[r2SCAN meta-GGA] tetragonal ZrPd4Zn5(110) [#123], film thickness 8.7 Å: ⟨dNN⟩ = 2.607 Å, slab thickness between the outermost nuclei = 6.687 Å, minimum distance between any two atoms = 2.536 Å
[GGA-PBEsol] Ni3N [P6322], O substituting for N, 1 in 6: density of states within about 0.4 eV of the Fermi energy = 0.723 states/eV per atom
[optB88-vdW] trigonal Hf3NbS8 [#164], bromine atom occupying a sulfur lattice site (site 3 of 4), substitution level 1/24: density of states within about 0.4 eV of the Fermi energy = 0.321 states/eV per atom
[HSE06 hybrid DFT] La2Ni3Si2, (001) film, about 12 Å thick (on the ordered crystal's own axes), with Pt for the outermost Ni: vacuum work function = 4.15 eV
[MACE-MPA-0 (machine-learned potential)] trigonal W3VS7Se [#156], antimony atom occupying a selenium lattice site, substitution level 1/4 (remark: doubtful: it includes the strain energy of another functional's geometry): substitutional energy = 1.33 eV
[r2SCAN meta-GGA] cubic Mn2IrAl(110) [#216], film thickness 6.2 Å: ⟨dNN⟩ = 2.586 Å, slab thickness between the outermost nuclei = 4.590 Å, minimum distance between any two atoms = 2.502 Å
[PET-OMat-S (machine-learned potential)] Cd2SeTe [Cm], Al substituting for Cd (site 3 of 4), 1 in 16: substitutional energy = 0.18 eV
[GGA-PBEsol] Mn3Si4 [I4/mmm]: lattice parameter a = 2.874 Å, lattice parameter c = 18.40 Å
[PET-OMat-S (machine-learned potential)] orthorhombic Co2Ga3Sn [#42]: bulk elastic modulus = 94 GPa
[r²SCAN+SOC] LiCu2Ag2Zn4 [Immm]: density of states within about 0.4 eV of the Fermi energy = 0.252 states/eV per atom, formation energy referenced to the I4/mmm phases of LiAg4Zn4 and LiCu4Zn4 = 28.59 meV/atom
[TASK] monoclinic Sn2Si5 [#12], bismuth atom occupying a silicon lattice site (site 2 of 5), substitution level 1/30 (remark: doubtful): total magnetization of the cell = 0.250 μ_B, maximum local spin moment = 0.024 μ_B
[MACE-MPA-0 (machine-learned potential)] triclinic Sr2B2S5 [#1], neutral boron-on-sulfur antisite (site 3 of 5), 36-atom simulation cell, with respect to the elemental phases: defect formation energy = 4.79 eV
[GGA-PBEsol] triclinic Ca3Au8Sn3 [#2], neutral gold-on-tin antisite (8-fold site), supercell size: 28 atoms: density of states within about 0.4 eV of the Fermi energy = 0.382 states/eV per atom
[r²SCAN+rVV10] orthorhombic Fe3Ni5 [#65], molybdenum atom occupying an iron lattice site (next to 4 Fe and 8 Ni), substitution level 1/12 (remark: doubtful): density of states within about 0.4 eV of the Fermi energy = 0.679 states/eV per atom, spin polarisation in the vicinity of the Fermi level = -49.83 %, total magnetization of the cell = 44.95 μ_B, maximum local spin moment = 3.107 μ_B
[PBEsol+D3] trigonal Ga6As5N [#157] (remark: doubtful: it includes the strain energy of another functional's geometry): formation energy referenced to the P63mc phases of GaN and GaAs = 66.86 meV/atom
[PBEsol+D3] In2AlGaS3Se, freestanding sheet (remark: doubtful): E_vac − E_CBM = 4.15 eV